Formula  Symmetry  Theory  Modulus of elasticity in shear [GPa]  Young's modulus [GPa]  Poisson's ratio  Mass density [g/cm³]  Bulk modulus B [GPa]  Universal anisotropy
Zn3BeO4  I-42m  r²SCAN  61.4  164  0.34  5.42  166  1.1